Calculated properties

At the PBEsol level, MgYPdAu (F-43m) shows a formation enthalpy of -0.77 eV atom⁻¹.

At the HSE06 level, Rb3YCl6 (R-3) shows a formation enthalpy of -2.31 eV atom⁻¹.